Computed values

OH-terminated α-cristobalite SiO2(101) with 4.9 single Si-OH groups per nm², band of the O-H stretch of weakly hydrogen-bonded OH bonded to Si (one mode per cell) at the reacting site after the step O-H* + SiMe2(NMe2)2 → O-SiMe2(NMe2)* + HNMe2, 1.6 nm² surface cell; r2SCAN+rVV10 (remark: such values missed their lab check in r2SCAN+rVV10; the product may have lower forms; rough for a hydrogen-bonded group); anharmonic wavenumber (Morse estimate): 3505 cm-1
β-Si3N4(0001) with 6.0 NH2 and 6.0 NH per nm², band of the symmetric N-H stretch of weakly hydrogen-bonded NH2 bonded to Si (5 modes per cell) at the reacting site before the step N-H* + Hf(NMe2)4 → N-Hf(NMe2)3* + HNMe2, 1.5 nm² cell; r2SCAN+rVV10 (remark: such values missed their lab check in r2SCAN+rVV10; rough for a hydrogen-bonded group); anharmonic wavenumber (Morse estimate): 3340 cm-1
clean AlN(10-10), band of the free N-H stretch of weakly hydrogen-bonded NH2 bonded to Al and N (one mode per cell) at the reacting site after the step N2H4(g) → N2H3* + H* (at two bonded surface atoms (bare Al and bare N)), 1.2 nm² surface cell; r2SCAN+rVV10 (remark: the product may have lower forms; rough for a hydrogen-bonded group); anharmonic wavenumber (Morse estimate): 3267 cm-1